First-principles data

r2SCAN+rVV10 run on FePt (100)/Cu2SnS3 (010) junction (remark: this method failed a lab check: work of separation) finished: work of separation = 1.96 J/m²
r2SCAN+rVV10 with HSE06 band edges run on monolayer WSSe stacked on monolayer SnSe2 (remark: unreliable, as it has next to no gap) finished: electron barrier from the lower sheet into the upper = 1.70 eV
r2SCAN+rVV10 run on R-3c GaBO3(10-14) on Pm-3m SrTiO3(110) finished: work of separation = 1.59 J/m², shortest distance across = 1.43 Å, interface dipole = 1.25 eV
dielectric-dependent PBE0 run on a-Zr0.6Ti0.4O2/GaN (remark: a learned potential made the glass) finished: calculated insulator gap = 4.99 eV
r2SCAN+rVV10 with HSE06 band edges run on monolayer BN stacked on monolayer ZrNCl (remark: this method failed a lab check: barrier for holes) finished: hole barrier from the lower sheet into the upper = -0.755 eV
r2SCAN+rVV10 run on ZrGe (001)/SiTe2 (10-10) junction finished: work of separation = 1.79 J/m², shortest distance across = 2.87 Å, contact potential = -0.756 eV
r2SCAN+rVV10 with HSE06 band edges run on ScPt (111)/ThO2 (111) interface (remark: this method failed a lab check: a barrier's change between two metals on one substrate) finished: electron barrier = 2.03 eV, hole barrier = 4.00 eV
HSE06 with spin–orbit coupling run on InAs/In0.875Al0.125As0.5P0.5 on In0.81Al0.19As(001) finished: electron barrier from the first layer into the second = 0.396 eV, hole barrier from the first layer into the second = 0.264 eV, calculated first layer's gap = 0.313 eV, calculated second layer's gap = 0.972 eV
r2SCAN+rVV10 run on ZnCN2 (110)/Ge (110) junction finished: work of separation = 0.755 J/m², shortest distance across = 2.00 Å, interface dipole = 0.316 eV
r2SCAN with HSE06 band edges run on LaSi on a-HfO2 (remark: a learned potential made the glass; doubtful) finished: hole barrier = 4.50 eV
r2SCAN run on ScSe2 (C2/m) finished: formation energy = -1.6 eV/atom
r2SCAN+rVV10 run on Cu (110)/Co2Si (100) junction, lattice match 4 finished: work of separation = 4.25 J/m², shortest distance across = 2.29 Å, contact potential = 0.482 eV
r2SCAN+rVV10 run on YH2 (111)/NiSi (011) junction finished: work of separation = 2.20 J/m², shortest distance across = 1.69 Å, contact potential = -1.94 eV
r2SCAN+rVV10 run on P (010)/ZnGeN2 (010) junction finished: work of separation = 0.605 J/m², shortest distance across = 1.72 Å, interface dipole = -0.0471 eV
r2SCAN+rVV10 with HSE06 band edges run on V3B4 (001)/ZnAl2Se4 (100) interface (remark: this method failed a lab check: a barrier's change between two metals on one substrate) finished: electron barrier = 1.66 eV, hole barrier = 1.57 eV
r2SCAN+rVV10 with HSE06 band edges run on Pbam Bi2Al4O9(100) on Fd-3m MgAl2O4(110) finished: valence offset (film less substrate) = 0.988 eV, conduction offset (film less substrate) = -2.42 eV
r2SCAN run on Nb5Te4 (I4/m) finished: work of adhesion to MgO(001) by r2SCAN = 0.13 J/m², energy of the interface with MgO(001) by r2SCAN = 1.33 J/m², wetting ratio with MgO(001) by r2SCAN = 0.17
r2SCAN+rVV10 run on CuBr (110)/SnO2 (100) junction finished: work of separation = 0.439 J/m², shortest distance across = 1.94 Å, interface dipole = -1.16 eV
r2SCAN+rVV10 with HSE06 band edges run on Ba3SnO (110)/BaAu2O4 (112) interface (remark: this method failed a lab check: a barrier's change between two metals on one substrate) finished: electron barrier = 1.21 eV, hole barrier = 1.80 eV
r2SCAN+rVV10 run on Bi2Ru2O7 (110)/AlSb (110) junction finished: shortest distance across = 1.72 Å, interface dipole = 0.540 eV
r2SCAN run on Y3Si5 on top of Cd2SeTe (001) finished: interface energy = -0.340 J/m²
r2SCAN+rVV10 run on Fm-3m PbSe(110) on Fm-3m CaF2(110) finished: work of separation = 0.350 J/m², shortest distance across = 2.40 Å, interface dipole = 1.01 eV
r2SCAN+rVV10 with HSE06 band edges run on Nb (110)/Ga2AsP (100) [zincblende (110)] interface (remark: this method failed a lab check: a barrier's change between two metals on one substrate) finished: electron barrier = 0.844 eV, hole barrier = 0.915 eV
r2SCAN+rVV10 with HSE06 band edges run on ScPtSb (100)/MgSe (100) stack finished: valence offset (film less substrate) = 2.29 eV, conduction offset (film less substrate) = 0.528 eV